Simulation summary

a-InGaZnO4 (cooling rate 3 K/ps), O atom (bonded to 1 Ga and 3 Zn; 3.26 Å from the defect) at an O vacancy holding one H (charge -1; as H on metal; the missing O was bonded to 2 In and 1 Zn; nearest metals Zn at 1.4 Å, Ga at 1.5 Å, In at 2.4 Å, Zn at 2.9 Å and Zn at 3.5 Å) | r2SCAN (remark: not checked against measurements; a learned potential made the glass; metals trap two of the electrons, and in HSE06 such forms are almost never as stable as charge +1; without the cell's charged background, about 0.2 eV higher per unit of positive charge; with the core hole its sign may differ) | initial-state ΔBE(O 1s) vs. the O mean in the defect-free film 0.03 eV | defect-induced initial-state shift in the O 1s binding energy of the same atom -0.17 eV